formula	symmetry	case	theory	remark	result
aluminum adatom on rhodium (110)	-	-	DFT (PBEsol)	-	shortest distance to an Rh atom at the transition state of the lowest-barrier hop 2.32 angstrom; Δz from the clean surface's topmost atom, at the saddle point of the hop with the lowest activation energy 1.11 angstrom; q_Bader at the saddle point of the easiest hop 1.41 e; unsigned Hirshfeld spin moment of the adatom in the transition state for the easiest hop 0.00 μ_B
TiSi	Pnma	Ru_{Ti} center	PBEsol on r²SCAN geometries	not checked against measurements	solution energy of Ru relative to bulk Ru and bulk Ti 1.53 eV
HI* → H* + I* on CO-precovered Mo(110) (12.5 CO/nm²)	-	lateral cell area: 1.12 nm²	rev-vdW-DF2	this method missed its lab check on clean surfaces' barriers; the saddle is mainly another motion than the bond's breaking	ETS − EIS, with the adsorbed reactant as initial state 0.68 eV; activation energy of the reverse reaction from the separately adsorbed products 1.98 eV; ETS − E(gas-phase reactant) 0.54 eV
single S atom inserted into amorphous Ti35Si22N43	-	average over simulation cells	r2SCAN meta-GGA	not checked against measurements; a site's energy may be too low, if the glass itself settled; a most stable site has a host atom moved to another place, and a lower one may have been missed; the glass itself settled at a site, which makes this unsure; a learned potential made the glass	zero-point correction to the solution energy at the most stable site (from triplet S2 gas) 0.03 eV
Ir	Fm-3m	(111) cleavage through a layer of substitutional Cu on Ir sites, 1 Cu per 4 primitive in-plane unit cells (planar density 3.91 × 10¹⁴ cm⁻²), electrically neutral cell, cleaved between layers initially 2.22 Å apart, Cu on the relaxed fracture surface	r2SCAN meta-GGA	-	workfunction (of the face with Cu) 5.38 eV
hydroxylated monoclinic HfO2(-111), with 2.3 terminal OH and 2.3 bridging OH per nm²	-	ordered monolayer of the silanetriol C18H40O3Si (O-H* + R-Si(OH)3 → O-Si(OH)2R* + H2O, R = octadecyl)	r²SCAN+rVV10 on rev-vdW-DF2 geometries	this kind of calculation missed its lab check; the silanes aren't cross-linked; at one density or more, protons moved, so the layer isn't quite the equation's product; at one density or more, includes a rearrangement of the surface	preferred areal density based on per-molecule energy (2.29 versus 4.58) 2.29 molecules/nm²
hydrolysis of the Si-H bond of SiH(GeH3)2-H (a cluster model of SiGe) by water assisted by NH3 in aqueous solution	-	associative pathway, 3 additional explicit waters, etchant concentration 1 mol/L	ωB97M-V/C-PCM//B3LYP-D4	this method missed its lab check; the change with temperature is unreliable; rough, as its top isn't a saddle	log10 of the pseudo-first-order Eyring rate constant per bond in s⁻¹ at 80 °C and 1 mol/L etchant -4.9
SiO2 (amorphous, surface OH: 4.1 nm⁻²)	-	band of the O-H stretch of weakly hydrogen-bonded OH bonded to Si (one mode per cell) at the reacting site before the step O-H* + O-Ru(C5H5)* → (O)2Ru* + CpH (earlier: RuCp2 binds at O-H and loses Cp as CpH), A_cell = 1.5 nm²	r²SCAN+rVV10	such values missed their lab check in r2SCAN+rVV10; one small patch, and a learned potential made the glass; rough for a hydrogen-bonded group	anharmonic frequency (Morse estimate) 3577 1/cm
amorphous InGaZnO_x (In/Ga/Zn molar ratio 4/1/1)	-	O atom (bonded to 3 In and 1 Zn; 2.37 Å from the defect) at an O vacancy holding two H (charge 0; as two H on metals; the missing O was bonded to 3 In; nearest metals In at 2.1 Å, In at 2.2 Å, In at 2.2 Å, In at 3.0 Å and In at 3.4 Å)	HSE06 on r²SCAN geometries	such values missed their lab check; a learned potential made the glass; the sign means little, as η is near 1	C_Q (e²qQ/h) of ¹⁷O 2.60 MHz
aqueous-phase acidic hydrolysis of the silicon–nitrogen bond by H3O⁺ in silicon nitride modeled as the Si(NH2)2(OH)-NHSiH3 cluster	-	associative pathway, 2 additional explicit waters, etchant concentration 1 mol/L	ωB97M-V/C-PCM//B3LYP-D4	this method missed its lab check	fourth transition-state free energy with respect to infinitely separated reactants (2 hydrogen transfers, 25 °C) -22.2 kJ mol⁻¹; ΔG_IM4 relative to the sum of the isolated reactants (adduct, T = 25 °C) -90.4 kJ mol⁻¹; Gibbs free energy of the fifth transition state (Si–N bond cleavage) relative to the separated reactants at 25 °C -76.6 kJ mol⁻¹; Gibbs free energy change from the separated reactants to the product complex at 25 °C -129.8 kJ mol⁻¹
hydroxylated (1-102) surface of α-Al2O3 at OH coverages of 4.1 nm⁻² (terminal) and 4.1 nm⁻² (bridging)	-	band of the O-H stretch of hydrogen-bonded OH bonded to three Al (the highest in wavenumber of 3 such; one mode per cell) at the reacting site after the step O-H* + SiMe3(NMe2) → O-SiMe3* + HNMe2, A_cell = 1.2 nm²	DFT (PBEsol)	such values missed their lab check in r2SCAN+rVV10; the product may have lower forms	ν̃_harm 2564 1/cm
amorphous In-Ga-Zn oxide (In:Ga:Zn = 2:3:1)	-	O atom (bonded to 1 In and 2 Ga; 3.01 Å from the defect) at an O vacancy (charge +2; the missing O was bonded to 1 In, 1 Ga and 1 Zn; nearest metals Zn at 2.3 Å, In at 2.4 Å, Ga at 2.6 Å, In at 3.0 Å and In at 3.2 Å)	HSE06 on r²SCAN geometries	such values missed their lab check; a learned potential made the glass; includes a lasting rearrangement of the glass	C_Q (e²qQ/h) of ¹⁷O 5.27 MHz